DFT results

CCSD(T) with measured sublimation enthalpies predicts that the reaction Ru(Me-amd)2(CO)2(g) + 3 HCHO(g) → Ru(s) + 2 C2H4(g) + 4 HCN(g) + 5 CO(g) + 6 H2(g) (Me-amd: N,N'-dimethylacetamidinate) has a reaction enthalpy at 298 K of 6.87 eV.
r2SCAN+rVV10 predicts that one Pt atom on free-standing monolayer 1T-PtSe2 with one Pt vacancy (remark: not checked against measurements; a trap on the path costs more to leave; from below, a trap on the path costs more to leave) has a barrier to pass through the sheet from where it lands (from above) of 0.04 eV and a barrier to pass through the sheet from where it lands (from below) of 2.49 eV.